Simulation summary

tetragonal TiWC2 [#115] by r²SCAN => atomic volume 12.9 Å³ per atom
trigonal AlBPSb [#156] by PET-OMAD-S (machine-learned potential) => minimum optical phonon frequency ω_min at the Γ point (imaginary modes negative) 80.74 cm^-1
SrMg2N2 [P-3m1], +1.6% uniaxial strain along [11-20], other dimensions held by PET-MAD-S 1.6 (machine-learned potential) => strain energy 2.077 meV/atom, tension-positive uniaxial stress 2.881 GPa
rhombohedral CdMgSe2 [#166] by PBEsol => density 5.721 g/cm3, average nearest-neighbor distance 2.759 Å, lattice parameter a 3.929 Å, cell parameter along the c axis 19.20 Å, average nearest-neighbor distance at the 6-coordinate Mg site 2.743 Å
tetragonal CdMgTe2 [#115] by PET-OMAD-S (machine-learned potential) => arithmetic mean of the Voigt and Reuss shear moduli 11.11 GPa, E_VRH 30.35 GPa, highest Γ-point phonon frequency of the simulation cell 251.5 cm^-1, alloy formation enthalpy from the F-43m parent compounds CdTe and MgTe 4.381 meV/atom, Voigt-Reuss-Hill Poisson ratio ν_VRH 0.366, longitudinal sound speed in the polycrystalline material 3.302 km s⁻¹
palladium, under biaxial strain of -1% in the (001) plane by PBE => resistivity–mean free path product in the basal plane 4.232 10⁻¹⁶ Ω m², ρλ figure of merit for c-axis transport 4.253 10⁻¹⁶ Ω m², strain energy 1.274 meV/atom, mean in-plane normal stress in the tension-positive convention -1.309 GPa
tetragonal GaSc2N3 [#139] by PBEsol => arithmetic mean of the Voigt and Reuss shear moduli 145.6 GPa, E_VRH 354.9 GPa, second-order elastic constant C11 420.9 GPa, second-order elastic constant C12 68.35 GPa, second-order elastic constant C13 136.9 GPa
cubic dicalcium plumbide [#225] by PET-OMAD-S (machine-learned potential) => longitudinal sound speed in the polycrystalline material 3.164 km s⁻¹, polycrystalline transverse sound velocity 1.739 km s⁻¹, Debye temperature derived from elastic moduli 175.6 K
GaAlN2 [P4/mmm], -2% uniaxial strain along [001] by LDA (remark: without LO-TO splitting) => highest-frequency Γ mode without LO–TO splitting 728 cm^-1
cubic Pb3Ca [#221] by r²SCAN (remark: doubtful) => electronic density of states near the Fermi level (within about 0.4 eV) 0.461 states/eV per atom
zinc-blende ZnS, under biaxial strain of -1% in the (001) plane by Stillinger-Weber (force field) => strain energy 1.163 meV/atom, mean in-plane normal stress in the tension-positive convention -0.985 GPa
cubic CdBa [#221] by PBEsol => intrinsic resistivity at 300 K 23.1 μΩ cm